Simulation summary

Compound  Space group  System  Theory  Remark  Result
Al₄N₃F₃  C2  (100) slab, d_slab = 4.1 Å  DFT-PBE  -  E_surf 1.77 J/m^2
SnGeSTe  Cm  -  HSE06@PBE  -  calculated band-gap energy 0.20 eV
Pb₄TeSSe₂  P4mm  (110) slab, d_slab = 12.3 Å  DFT-PBEsol  -  EA 3.74 eV
BaSrZnAs₂  P3m1  -  PET-OMat-S (machine-learned potential)  without LO-TO splitting  highest-frequency Γ mode without LO–TO splitting 179 1/cm
CsRb₃H₄  Pm3̄m  -  SCAN  -  mh* (harmonic average over directions) 0.802 m_0
GeSi3  C2  neutral F interstitial, 24-atom cell, Si-rich  DFT (LDA)  doubtful: it includes the strain energy of another functional's geometry  defect formation energy -2.68 eV
t-hafnium oxide  -  (100) slab, d_slab = 3.6 Å  DFT (LDA)  doubtful: it includes the strain energy of another functional's geometry  E_surf 1.25 J/m^2
ZrVSi  P4/nmm  (100) slab, d_slab = 11.1 Å  AM05  -  electronic density of states near the Fermi level (within about 0.2 eV) 0.751 states/eV per atom